At the HSE06 on r2SCAN geometries level, an O atom (bonded to 1 In, 1 Ga and 1 Zn; 2.85 Å from the defect) at interstitial H (charge -1; as H on metal; nearest metals Ga at 1.7 Å, Zn at 1.7 Å, In at 3.0 Å, Ga at 3.0 Å and In at 3.2 Å) in amorphous 2:2:1 indium-gallium-zinc oxide (remark: such values missed their lab check; a learned potential made the glass; usually not the lowest form at this charge; includes a lasting rearrangement of the glass; the sign means little, as η is near 1) shows a quadrupole coupling C_Q of ¹⁷O of -5.12 MHz.
According to transition-state theory on optB88-vdW//r2SCAN+rVV10, the reaction SiH3(nBu) → SiH2(nBu)* + H* (SiH3(nBu) = butylsilane) on bare Cu(111) surface (0.88 nm² cell, gas at 10 Pa) (remark: r2SCAN+rVV10 missed its lab check on sticking probabilities; assumes that the H is carried off; no saddle was found) has a log10 of the net rate per site in s⁻¹, ignoring competing reactions (150 °C) of 4.4, a log10 of the net rate per site in s⁻¹, ignoring competing reactions (250 °C) of 4.4, a log10 of the net rate per site in s⁻¹, ignoring competing reactions (350 °C) of 4.3 and a log10 of the net rate per site in s⁻¹, ignoring competing reactions (450 °C) of 4.3.